With r²SCAN+rVV10, we obtain for WSnS2Te2 [Cm] a density of states within about 0.4 eV of the Fermi level of 0.371 states/eV per atom. Calculations on scandium on the palladium site (4-fold site) in palladium silicide Pd2Si [P31m] (1/18 substitution) with DFT-PBEsol yield a density of states within about 0.4 eV of the Fermi level of 0.253 states/eV per atom. With TM, we obtain for arsenic on the cobalt site in cobalt aluminum silicide Co2AlSi2 [P-3m1] (1/12 substitution) a density of states within about 0.4 eV of the Fermi level of 0.288 states/eV per atom. With r²SCAN+rVV10, we obtain for the iron nickel germanide FeNi6Ge [P4/mmm] a density of states within about 0.4 eV of the Fermi level of 0.568 states/eV per atom, a spin polarisation near the Fermi level of -46.27 % and a largest spin moment on one atom of 3.255 μB. Calculations on Sc substituting for Ta in TaRhCo4 [F-43m] (1 in 4) with DFT-PBEsol yield a density of states within about 0.4 eV of the Fermi level of 1.311 states/eV per atom, a spin polarisation near the Fermi level of -55.69 %, a net spin moment of the cell of 23.44 μB and a largest spin moment on one atom of 1.463 μB. With DFT-PBEsol, we obtain for a neutral missing iridium atom (site 2 of 3) in intermetallic Ca2Ir4ZnGa3 [P-4m2] (supercell size: 40 atoms) a density of states within about 0.4 eV of the Fermi level of 0.421 states/eV per atom. Calculations on a neutral N vacancy (next to 3 Sc and 3 Zr) in Sc3ZrSn2N2 [P3m1] (32-atom cell) with r²SCAN+SOC yield a density of states within about 0.4 eV of the Fermi level of 0.422 states/eV per atom. Calculations on In4BSb5 [Cm] with TM yield a density of states within about 0.4 eV of the Fermi level of 0.075 states/eV per atom.